Calculations on UMn4P2 (space group P42/mnm, no. 136) with DFT (r2SCAN) yield a maximum local spin magnetic moment μ_spin within a sphere of 3.19 Bohr magnetons, a mean spin-splitting energy over the uppermost 1 eV of the occupied bands of 0.037 eV, a mean spin-splitting energy over the first 1 eV of the unoccupied bands of 0.043 eV, a maximum spin polarisation of the current of 10 % and an altermagnetic stabilisation energy, min E_other − min E_AM of 28 meV per magnetic atom.